Calculated properties

Y5Ge3 (Fmmm), neutral Ge vacancy (9-fold site), 32-atom cell
functional: r2SCAN+SOC
density of states within about 0.4 eV of the Fermi level: 0.937 states/eV per atom

YScRuAg (P4mm), neutral point defect B(i), 32-atom host supercell, chemical potentials taken from the elemental phases
functional: r2SCAN
defect formation energy: 0.60 eV

ordered In0.8Al0.2Sb (I-4m2)
functional: HSE06
lattice constant a: 4.583 Å
lattice constant c: 32.23 Å
density: 5.373 g/cm³
mean distance to the nearest neighbour: 2.789 Å
shortest distance between two atoms: 2.711 Å

Sr5N2S2(010) (C2/m), 9.7 Å slab
functional: HSE06
ionization potential: 3.45 eV

TaNb2Si2 (P4/mbm), (101) surface, 12.3 Å film
functional: SOGGA
density of states within about 0.2 eV of the Fermi level: 0.606 states/eV per atom

AgInGeO4 (I-4), neutral O interstitial, 28-atom cell, from the pure elements
functional: LDA
remark: doubtful: it includes the strain energy of another functional's geometry
defect formation energy: 0.29 eV

ordered WS1.5Se0.5 (Pc), freestanding sheet, 1-layer
functional: HSE06+D3
calculated smallest direct gap: 2.376 eV

MnGa12 (Im-3)
functional: r2SCAN
remark: doubtful
longitudinal speed of sound in a polycrystal: 3.550 km/s
transverse speed of sound in a polycrystal: 1.767 km/s
elastic Debye temperature: 229.7 K